compound	space group	theory	result	observed
Fe2O3	No. 74	r²SCAN+U	calculated density 4.82 g/cm³; E_compound − E_competing phases 37 meV/atom	Fe2O3 (hematite, R-3c): density = 5.26 g/cm³ (from specific gravity)
As3Bi2La3Ta	No. 193	r2SCAN meta-GGA	calculated density 8.45 g/cm³; E_compound − E_competing phases 93 meV/atom; cohesive energy of the solid 4.82 eV atom⁻¹; density of states at the Fermi level 0.16 per eV per atom	-